Simulation summary

At the PBEsol on HSE06 geometries level, lanthanum at the hafnium position in monoclinic hafnium oxide (charge +2, spin 3/2, about C1 symmetry, nucleus: Hf with 7 O at 2.00 to 2.31 Å, 6.61 Å from the atom with the most spin) (remark: a lower, rearranged state exists; the isotropic part lacks core polarization) shows an isotropic ¹⁷⁷Hf hyperfine coupling a of -5.22 MHz and an axial ¹⁷⁷Hf hyperfine coupling b (A∥ = a + 2b) of 0.46 MHz.